ordered In0.75Al0.25As0.25Sb0.75 in Cm by HSE06 → calculated band gap 0.18 eV
ordered Ga0.4Al0.6As0.8Sb0.2 in Imm2 by r²SCAN → volume per atom 24.0 Å³ per atom
Ni3CoFe2 (010) surface in Cmmm, 15.7 Å thick film by WC (remark: doubtful: it includes the strain energy of another functional's geometry) → surface energy σ 2.96 J/m2
Ni3Pt2Co2 in C2/m by PBEsol → density of states N(E) averaged over approximately EF ± 0.2 eV 1.055 states/eV per atom, near-EF spin polarization -67.01 %, arithmetic mean of the Voigt and Reuss shear moduli 108.8 GPa, E_Hill 284.4 GPa, max. atomic spin moment ms 1.815 μB, Poisson's ratio (Voigt–Reuss–Hill average) 0.306
NiMn3 in I4/mmm, magnesium-for-manganese substitution (Mg(Mn)) (site 1 of 2), site fraction 1/24 by PBEsol (remark: doubtful) → density of states N(E) averaged over approximately EF ± 0.4 eV 1.196 states/eV per atom, near-EF spin polarization 24.17 %, net magnetic moment of the simulation cell (spin only) 11.23 μB, max. atomic spin moment ms 1.602 μB
ScSrPO in Pmc2_1, neutral missing oxygen atom (V(O)), simulation box of 32 atoms by DD-RSH-CAM (remark: doubtful) → calculated maximum bandgap in the neighbourhood of the Fermi energy 1.690 eV
Ti13La2Se12 in P1, closely spaced impurity pair by PBEsol (remark: doubtful: the reference from which the result counts may be unsound) → binding energy Eb of the defect pair (negative for attraction) 0.050 eV
InAlPSb in P3m1 by PBEsol → arithmetic mean of the Voigt and Reuss shear moduli 26.06 GPa, E_Hill 67.88 GPa, second-order elastic constant C11 92.49 GPa, second-order elastic constant C12 42.45 GPa, second-order elastic constant C13 32.08 GPa, second-order elastic constant C33 118.3 GPa
AlNi6Ti5 in Immm by MACE-MPA-0 (machine-learned potential) → arithmetic mean of the Voigt and Reuss shear moduli 41.63 GPa, E_Hill 114.0 GPa, Poisson's ratio (Voigt–Reuss–Hill average) 0.370, polycrystalline P-wave velocity 5.586 km s⁻¹, polycrystalline transverse sound velocity 2.541 km s⁻¹, θD from the mean sound velocity 360.2 K
Al6PAs5 in P-4m2, neutral aluminum interstitial (Al(i)), simulation box of 48 atoms by HSE06 → calculated maximum bandgap in the neighbourhood of the Fermi energy 0.922 eV, calculated energy gap between occupied and unoccupied states 0.000 eV
ordered GeSe0.5Te0.5 (11-20) surface in R3m, 4.1 Å thick film by vdW-DF3-opt2 → calculated band gap 0.83 eV
InSbSe in Pm, nanosheet, 1L nanosheet by rVV10 → formation energy from the elements -0.18 eV atom⁻¹
AuMgBa2 in R3m by SCAN+rVV10 → calculated band gap 0.00 eV
Al2ZnBa2 in C2/m by r²SCAN → density of states N(E) averaged over approximately EF ± 0.4 eV 0.706 states/eV per atom
Al5PSbAs3 in Cm by PBEsol → volume per atom 23.5 Å³ per atom
Cu3CaO4 in Cmmm by r²SCAN → unit-cell edge length a 5.423 Å, lattice parameter b 10.83 Å, c-axis length 3.271 Å
Li2MgIn in Fm-3m, (110) surface, 11.7 Å film by HSE06 → vacuum work function 3.80 eV
manganese disulphide (MnS2) in P-3m1, nanosheet, 2 ML by r2SCAN+rVV10 → net magnetic moment μ 1.00 μB/atom
Ag4Au3 in C2/m by HISS → calculated band gap 0.00 eV
ordered GaSe0.5S0.5 in Pmn2_1, arsenic-for-selenium substitution (As(Se)) (site 1 of 2), site fraction 1/8 by DD-RSH-CAM (remark: doubtful) → net magnetic moment of the simulation cell (spin only) 0.500 μB, max. atomic spin moment ms 0.135 μB
damiaoite (In2Pt), (311) surface, 3.8 Å thick film by PBEsol → surface energy σ 1.14 J/m2
InGaAl2P4 in Pmm2, Si substituting for Ga, 1 in 4 by r²SCAN → unit-cell edge length a 3.941 Å, lattice parameter b 7.868 Å, c-axis length 5.542 Å, avg. dopant–NN distance (4 neighbors) 2.291 Å, ΔV_atom/V_atom -0.772 %
TiBi2 in I4/mcm, (101) surface, 8.9 Å film by optB86b-vdW (remark: doubtful: it includes the strain energy of another functional's geometry) → surface energy σ 0.91 J/m2
layered RhLiO2 (11-20) surface, 9.1 Å thick film by PBEsol → surface energy σ 2.14 J/m2